## Sr₂ZnSe₃ (Pnma)
r²SCAN+rVV10 results
field gradient Vzz (Zn): -1.69 ×10²¹ V/m²
field gradient's asymmetry (Zn): 0.25
quadrupole coupling size (Zn): 4.97 MHz
highest NQR line (Zn): 1.47 MHz